DFT results

[DFT-r2SCAN] ZnNb6Te8 (P-3): imaginary part of the interband dielectric function at 3 eV = 14, imaginary part of the interband dielectric function at 5 eV = 12
[DFT-HSE06] ErVO4 (I41/a) (remark: 4f levels left out): calculated smallest direct band-gap energy E_g,dir = 4.27 eV